First-principles data

DFT-r2SCAN predicts that indium at the Σ5 (001) twist grain boundary in body-centered cubic molybdenum (area per solute atom of 0.99 nm²) (remark: this method missed its lab check) has an E_seg,min (from a bulk Mo substitutional site, negative if bound) of -0.75 eV.
DFT-r2SCAN predicts that Zn solute at the CSL-matched Mo(110)‖Ti(0001) interface (solute substituted into the most open Mo site, one per 1.05 nm², 15:14 surface cells matched, rotation angle 0.4°, Ti strains 1.4% and -0.6%) (remark: not checked against measurements; an idealized interface, with no sites tried inside the Ti; the partner has distorted; may depend strongly on the coverage) has a solute segregation energy, referenced to a substitutional site in bulk Mo (negative values favour segregation) of -0.19 eV.
DFT-PBEsol predicts that gold at the coincidence-lattice interface of molybdenum (110) with the nitrogen-terminated (111) face of TiN (areal solute density 1/0.98 nm⁻², commensurate 14:13 surface cells, θ = 0.8°, ε(TiN) = 0.2%, -2.7%) (remark: not checked against measurements; an idealized interface, with no sites tried inside the TiN) has an E_seg,min (from a bulk Mo substitutional site, negative if bound) of -0.84 eV.
DFT-r2SCAN predicts that sulfur segregated at the Mo(110)∥N-terminated wz-AlN(000-1) coincidence interface (areal solute density 1/0.84 nm⁻², commensurate 6:5 surface cells, θ = 19.5°, ε(AlN) = 1.4%, -0.6%) (remark: not checked against measurements; an idealized interface, with no sites tried inside the AlN) has an E_seg,min (from a bulk Mo substitutional site, negative if bound) of -2.51 eV.
DFT-r2SCAN gives Ru at the Mo(110)/TaN(0001) coincidence interface with Ta-terminated WC-type TaN (areal solute density 1/1.05 nm⁻², commensurate 15:14 surface cells, θ = 0.4°, ε(TaN) = 1.4%, -0.7%) (remark: not checked against measurements; an idealized interface, with no sites tried inside the TaN) an E_seg,min (from a bulk Mo substitutional site, negative if bound) of -0.60 eV.
DFT-r2SCAN gives the Mo(110)/BCC Ta(110) coincidence interface doped with Sn (one solute atom per 0.63 nm², with Ta strained 1.1% and 1.1% to fit a 9:8 surface-cell match at 19.5° rotation) (remark: not checked against measurements; an idealized interface, with no sites tried inside the Ta; an atom of the conductor has entered the other material) an E_seg,min (from a bulk Mo substitutional site, negative if bound) of -0.10 eV.
DFT-PBEsol gives Bi at the coincidence interface of Mo(110) with Al-terminated α-Al2O3(0001) (one solute atom per 0.77 nm², matched at 11:4 surface cells, rotated by 7.1°, Al2O3 strained by 2.4% and -3.9%) (remark: not checked against measurements; an idealized interface, with no sites tried inside the Al2O3; the cell's two interfaces act on each other across the thin layer) an E_seg,min (from a bulk Mo substitutional site, negative if bound) of -1.90 eV.